r2SCAN on r2SCAN+rVV10 geometries predicts that one HF molecule in x = 1.5 composition of a-SiOₓ modeled by Si44O66 (at one cell's bottleneck, in a ring of 14 Si and 12 O atoms, centred 3.04 Å from the nearest atom of the undisturbed glass, closest contact H to O 2.68 Å) (remark: not checked against measurements; the glass is a bond-switching model; a lower path may be missing) has a percolation barrier for permeation through the glass, measured from the free gas of -0.18 eV and an Ea for diffusion (highest transition state on the easiest route through the glass vs. the most stable site) of 0.25 eV.

rev-vdW-DF2 on r2SCAN+rVV10 geometries gives one He atom in GeSe (amorphous) (at one cell's bottleneck, in a ring of 11 Ge and 8 Se atoms, centred 2.29 Å from the nearest atom of the undisturbed glass, closest contact He to Ge 2.53 Å) (remark: not checked against measurements; a learned potential made the glass) a percolation barrier for permeation through the glass, measured from the free gas of 0.76 eV and an Ea for diffusion (highest transition state on the easiest route through the glass vs. the most stable site) of 0.67 eV.

PBE0-D3(BJ) on r2SCAN+rVV10 geometries gives one Xe atom in GeS2 (amorphous) (at one supercell's bottleneck, with a closest Xe–S contact of 3.35 Å and its centre 2.1 Å from the nearest atom of the empty host) (remark: not checked against measurements; a learned potential made the glass; bonds of the glass change; the top is approximate, as no saddle converged) a percolation barrier for permeation through the glass, measured from the free gas of 0.74 eV and an Ea for diffusion (highest transition state on the easiest route through the glass vs. the most stable site) of 1.01 eV.